PET-OMat-S (machine-learned potential) gives Sn substituting for P in CuAl3P2Se2 in P-4m2 (1 in 8) a substitution energy of 2.67 eV.

rev-vdW-DF2 gives Sb incorporated on the Sn sublattice (Sb_Sn) in PbSnTe2 in Amm2 (substituted fraction x = 1/6) (remark: doubtful) a substitution energy of 0.64 eV.

PBEsol predicts that B incorporated on the S sublattice (B_S) in Zr2PdS4 in I41/amd (substituted fraction x = 1/16) has a substitution energy of 4.39 eV.

PBEsol predicts that Pb incorporated on the Ir sublattice (Pb_Ir) in IrSn in P-3m1 (substituted fraction x = 1/18) (remark: doubtful) has a substitution energy of 1.67 eV.

SevenNet-l3i5+D3(BJ) (machine-learned potential) gives Ca substituting for Ga (site 1 of 2) in gamma-GaSe in R3m (1 in 14) a substitution energy of -1.00 eV.

PET-OMat-S (machine-learned potential) gives Sb incorporated on the Cr sublattice (Sb_Cr) in cubic Laves phase TiCr2 (substituted fraction x = 1/16) a substitution energy of 0.30 eV.

r²SCAN gives N incorporated on the O sublattice (N_O) (site 1 of 4) in MoInO4 in P21/c (substituted fraction x = 1/32) a substitution energy of 3.15 eV.

PBEsol predicts that Ga incorporated on the Si sublattice (Ga_Si) (6-fold site) in ZrNi6Si4 in P-6m2 (substituted fraction x = 1/12) has a substitution energy of 0.68 eV.

vdW-DF3-opt2 gives Ir incorporated on the Pt sublattice (Ir_Pt) in fluorite-type PtAl2 in Fm-3m (substituted fraction x = 1/8) a substitution energy of 0.56 eV.

r²SCAN+rVV10+SOC gives Sc substituting for Ag in Ag2O3 in Fdd2 (1 in 12) (remark: doubtful: it includes the strain energy of another functional's geometry) a substitution energy of -8.82 eV.

LDA predicts that Ga substituting for Ni in Ti2Ni in Fd-3m (1 in 8) (remark: doubtful: it includes the strain energy of another functional's geometry) has a substitution energy of -0.11 eV.

rVV10 predicts that Nb substituting for Ti in HfTiSe3Te in P21/m (1 in 4) has a substitution energy of 1.05 eV.

HSE06 gives Ca substituting for Sc (next to 6 Cl) in Sc7NiCl12 in R-3 (1 in 14) a substitution energy of -1.42 eV.

LDA predicts that Mn substituting for V in Nb2VAu2 in I4/mmm (1 in 5) (remark: doubtful: it includes the strain energy of another functional's geometry) has a substitution energy of 0.37 eV.

SevenNet-0 (machine-learned potential) predicts that Sn incorporated on the Si sublattice (Sn_Si) in BaCuAlSi2 in I-4m2 (substituted fraction x = 1/10) has a substitution energy of -0.07 eV.

r²SCAN gives Sn incorporated on the Ga sublattice (Sn_Ga) in LaZrNi4Ga2 in P-6m2 (substituted fraction x = 1/8) a substitution energy of 0.37 eV.

r²SCAN predicts that F incorporated on the Cl sublattice (F_Cl) (1-fold site) in Rb2PdHg2Cl8 in C2/m (substituted fraction x = 1/16) has a substitution energy of -1.00 eV.

r²SCAN+SOC predicts that Cd incorporated on the Mo sublattice (Cd_Mo) in TaMoN in P4/nmm (substituted fraction x = 1/8) has a substitution energy of 2.95 eV.

r²SCAN gives Br substituting for S (site 5 of 8) in TaNb2WS8 in R3m (1 in 24) (remark: doubtful: it includes the strain energy of another functional's geometry) a substitution energy of -0.09 eV.

r²SCAN+rVV10 gives O incorporated on the F sublattice (O_F) (site 4 of 5) in NaZr2VF11 in C2/m (substituted fraction x = 1/22) a substitution energy of 1.60 eV.

r²SCAN+D3(BJ) predicts that P incorporated on the Mg sublattice (P_Mg) in wurtzite MgTe (substituted fraction x = 1/24) (remark: doubtful: it includes the strain energy of another functional's geometry) has a substitution energy of 4.39 eV.

r²SCAN+rVV10 gives Ga substituting for Pt (site 2 of 2) in HfSnPt2Se8 in P2/m (1 in 4) a substitution energy of 0.00 eV.

HSE06+D3(BJ) gives Ga incorporated on the Sn sublattice (Ga_Sn) (next to 6 S) in Sn5S6Se4 in Cm (substituted fraction x = 1/10) a substitution energy of 0.96 eV.

r²SCAN+D3(BJ)-ATM gives Te incorporated on the Se sublattice (Te_Se) in Ti3Se in P1 (substituted fraction x = 1/8) a substitution energy of 1.34 eV.